| formula | space group | system | method | remark | result |
|---|---|---|---|---|---|
| RbNiCl3 | P63/mmc | - | LDA (VWN)+U | not the ground state | net magnetization 0.40 Bohr magnetons per atom |
| hexagonal diamond (C) | - | (10-10) facet, 6.5 Å film, hydrogen-capped | r2SCAN+D4 | - | E_vac − E_VBM 3.28 eV |
| Na2NbSbO6 | R3 | - | MACE-MPA-0 (machine-learned potential) | - | isotropic shear modulus μ (Hill approximation) 34.24 GPa; VRH-averaged elastic modulus E 88.16 GPa; highest Γ-point phonon frequency of the simulation cell 692.1 cm⁻¹; alloy formation enthalpy from the R-3 parent compounds NaNbO3 and NaSbO3 43.04 meV per atom; isotropic Poisson ratio (VRH) 0.287; longitudinal sound velocity vl (polycrystalline) 5.123 km s⁻¹ |
| RuGe2 | - | (111)-cut slab, about 14 Å thick, with Ag for the outermost Ge | DFT (PBE) | - | electronic DOS in a window of about ±0.2 eV centered on the Fermi energy 0.455 states/eV per atom |
| Mg2ZnSi3N6 | Cm | - | rev-vdW-DF2 | doubtful | reciprocal of the direction-averaged inverse hole effective mass 0.798 m₀ |
| Mg5ZnS2Se3Te | Pm | - | DFT (PBEsol) | - | mean atomic volume 25.3 Å³/atom |
| (100)-oriented HfSnO4 surface | Cmmm | 13.5 Å film | HSE06@PBE | - | calculated VBM–CBM gap 3.18 eV |
| (001)-oriented MoCrSi2 surface | P21 | 4.7 Å film | DFT (PBEsol) | - | calculated VBM–CBM gap 0.00 eV |